## wurtzite AlN (P63mc), C on N's site next to Mg on Al's site, in its lowest form at each charge
DFT-r2SCAN results
remark: the pair may not be bound; not checked against measurements
transition level above valence band (-1/-2): 2.58 eV
pressure coefficient of the transition level's height above the valence band (-1/-2): 6 meV/GPa
pressure coefficient of the transition level's depth below the conduction band (-1/-2): 36 meV/GPa

## monoclinic As2Se3 (P21/c), interstitial Mn
DFT-HSE06 results
remark: a lower state may be missing; less sure for a partly filled d or f shell; this method missed its lab check
transition level above valence band (+2/0): 1.52 eV
transition level below conduction band (+2/0): 0.52 eV

## rutile SnO2 (P42/mnm), In on Sn's site next to In on Sn's site, in its lowest form at each charge
HSEsol results
remark: not checked against measurements
transition level above valence band (0/-1): 0.53 eV
pressure coefficient of the transition level's height above the valence band (0/-1): -3 meV/GPa
pressure coefficient of the transition level's depth below the conduction band (0/-1): 57 meV/GPa

## luzonite Ga3AlAs4 (P-43m), Pb on Al's site, an ordered alloy
G0W0 from r²SCAN + r²SCAN relaxation energies results
remark: spin-orbit coupling matters here, and is left out; not converged with the cell's size; not checked against measurements
transition level above valence band (+1/0): 1.51 eV

## sapphire (Al2O3), substitutional magnesium impurity at the aluminum site adjacent to the aluminum vacancy, in its lowest form at each charge
DD-r²SCAN results
remark: the spin is unsure; the pair may not be bound; its two charges lie on unlike sites or axes; not checked against measurements
transition level above valence band (-1/-2): 2.54 eV
pressure coefficient of the transition level's height above the valence band (-1/-2): 22 meV/GPa
pressure coefficient of the transition level's depth below the conduction band (-1/-2): 28 meV/GPa

## O_Te in the top Te plane paired with the nearest-site O_Te in the bottom plane of free-standing ML 2H-MoTe2
r²SCAN+rVV10 + spin-orbit coupling results
remark: such values missed their lab check
transition level above valence band (0/-1): 1.13 eV
transition level below conduction band (0/-1): -0.09 eV
transition level relative to the vacuum level (0/-1): -3.81 eV

## beta-Ga2O3 (C2/m), substitutional fluorine impurity at the oxygen site adjacent to the gallium vacancy, on the Ga site with 4 O neighbours at a mean 1.84 Å and the O site with 3 Ga neighbours at a mean 1.91 Å, net spin 1 μB at charge -1 and 0 μB at charge -2, in a metastable form at charge -2
DFT-HSE06 results
transition level above valence band (-1/-2): 2.23 eV
transition level below conduction band (-1/-2): 1.98 eV

## InGaZnO4 (P2/m), Sn on Ga's site next to a vacancy of Ga, with its cations ordered, net spin 2 μB at charge 0 and 1 μB at charge -1
HISS results
remark: one charge is never the lowest (negative U); the spin is unsure; this method missed its lab check
transition level above valence band (0/-1): 1.63 eV
transition level below conduction band (0/-1): 2.41 eV